Computed values

Calculations on Mn₂Mo [I4/mmm, no. 139] with WC (remark: doubtful) yield a near-Fermi-level density of states (DOS, window half-width ≈ 0.2 eV) of 1.202 states/eV per atom, an average vF of 2.485 10⁵ m/s, a spin polarization near the Fermi level of -22.44 % and a largest local magnetic moment (spin contribution) of 2.453 Bohr magnetons.

Calculations on TaPd [P4/nmm] (-0.8% uniaxial strain along [100]) with SCAN yield a near-Fermi-level density of states (DOS, window half-width ≈ 0.2 eV) of 0.495 states/eV per atom, an average vF of 4.976 10⁵ m/s, a strain-induced change in total energy of 0.363 meV/atom and a uniaxial stress (+ tensile, − compressive) of -0.739 GPa.

Calculations on InGaSn2 [P4/mmm] with r2SCAN meta-GGA yield a near-Fermi-level density of states (DOS, window half-width ≈ 0.2 eV) of 0.435 states/eV per atom, an average vF of 12.44 10⁵ m/s, a direction-averaged Drude plasma frequency of 9.730 eV, a ħω_p,ab of 9.954 eV, a free-carrier plasma energy in the c direction of 9.265 eV and a direction-averaged ρλ of 7.717 10⁻¹⁶ Ω m².

With DFT (PBEsol), we obtain for NbSiSb [P4/nmm] a near-Fermi-level density of states (DOS, window half-width ≈ 0.2 eV) of 0.177 states/eV per atom, a GH of 109.4 GPa, a polycrystalline Young's modulus (Hill) of 263.0 GPa, a C11 of 266.7 GPa, a C12 of 93.31 GPa and a C13 of 81.89 GPa.

With r2SCAN+rVV10, we obtain for Ru2CuAl [Fm-3m] a near-Fermi-level density of states (DOS, window half-width ≈ 0.2 eV) of 1.142 states/eV per atom and an average vF of 3.742 10⁵ m/s.

With AM05, we obtain for RhSn2 [I4/mcm] (+2% biaxial strain in the (001) plane, other dimensions held) a near-Fermi-level density of states (DOS, window half-width ≈ 0.2 eV) of 0.405 states/eV per atom, a strain-induced change in total energy of 13.33 meV/atom and an average of the two in-plane principal stresses (tension taken as positive) of 5.439 GPa.

With DFT (PBEsol), we obtain for InGa₂N₂As [Imm2, no. 44] a near-Fermi-level density of states (DOS, window half-width ≈ 0.2 eV) of 0.160 states/eV per atom, a GH of 38.60 GPa, a polycrystalline Young's modulus (Hill) of 104.1 GPa, a ν (Hill average) of 0.349, an empirically estimated Vickers hardness of 5.828 GPa and an aggregate compressional wave velocity VP of 5.171 km/s.

Calculations on Sc₂GeTe₄ [R3̄m, no. 166] with HLE17 yield a near-Fermi-level density of states (DOS, window half-width ≈ 0.2 eV) of 0.936 states/eV per atom.